DFT results

Mg<sub>3</sub>GeS<sub>4</sub> (No. 221)
functional: r2SCAN+rVV10
G: 55 GPa
E-modulus: 133 GPa

MnFeSi (No. 62)
functional: r2SCAN
G: 83 GPa
E-modulus: 214 GPa